Ti2Pd2AlSb [I-42d] / r2SCAN / electron mass (in the ab plane) 1.1 m_e / electron mass (along c) 1.3 m_e